DFT results

We ran r2SCAN+U on MoZnO2 (R-3m) and found that its total magnetic moment per atom is 0.00 μ_B/atom.

We ran DFT-LDA on GaSb and found that its total magnetic moment per atom is 0.00 μ_B/atom.

We ran HSE06 hybrid DFT on Ni3Zn2SbO8 (C2/m) and found that its total magnetic moment per atom is 0.00 μ_B/atom.

When ScCa2O3 (Immm) is calculated with r2SCAN+rVV10, the total magnetic moment per atom is 0.00 μ_B/atom.

When ZnCd4S5 (Cmc2_1) is calculated with r2SCAN meta-GGA, the total magnetic moment per atom is 0.00 μ_B/atom.

We ran r2SCAN+D4 on LiPH2S2 (C2/m) and found that its total magnetic moment per atom is 0.00 μ_B/atom.

When Dy4Cd (I4/mmm) is calculated with DFT (PBEsol) (remark: 4f moments left out), the total magnetic moment per atom is 0.00 μ_B/atom.

When W2Ba2N5 (P2_1/c) is calculated with HSE06+D3, the total magnetic moment per atom is 0.00 μ_B/atom.

When FeSc6As2 (P-62m) is calculated with r2SCAN meta-GGA, the total magnetic moment per atom is 0.06 μ_B/atom.

We ran r2SCAN meta-GGA on MoSn3Hf12O32 (C2) (remark: the magnetic order is undecided) and found that its total magnetic moment per atom is 0.04 μ_B/atom.

When CrCoGe (P63/mmc) is calculated with r2SCAN meta-GGA, the total magnetic moment per atom is 0.00 μ_B/atom.

When GaCuNi3 (Pnma) is calculated with r2SCAN meta-GGA (remark: the magnetic order is undecided), the total magnetic moment per atom is 0.07 μ_B/atom.

We ran r2SCAN meta-GGA on Lu11Y12ZrO26(O2)11 (P1) (remark: the magnetic order is undecided) and found that its total magnetic moment per atom is 0.01 μ_B/atom.

We ran r2SCAN meta-GGA on MoSc2 (Cmcm) and found that its total magnetic moment per atom is 0.00 μ_B/atom.

We ran r2SCAN+rVV10 on MoBi8Sb3S16Br4 (P-1) and found that its total magnetic moment per atom is 0.00 μ_B/atom.

We ran DFT (PBEsol) on Zn11Ca (I4_1/amd) and found that its total magnetic moment per atom is 0.00 μ_B/atom.